- silicon ditelluride (SiTe2) (Ibam): rVV10 (remark: without LO-TO splitting) top optical phonon 380 cm⁻¹